We ran r2SCAN meta-GGA on Si: the Si(001) surface with 1 O, 1 Si and 1 H added, structure fd48ff and found that its energy relative to the starting structure is -2.04 eV.